DFT results

Calculations on Ge3Si (C2/m) with LDA+SOC yield a calculated bandgap of 0.00 eV.
With PBE, we obtain for MgHfSi2O7 (C2) (under uniaxial strain of -3% in the [010] direction) a calculated bandgap of 5.03 eV.
With HSE06, we obtain for InGaSeS (P3m1) (at 2 GPa) a calculated bandgap of 1.54 eV.
Calculations on BaPbSn2O6 (Pmm2) (at 16 GPa) with PBE yield a calculated bandgap of 1.82 eV.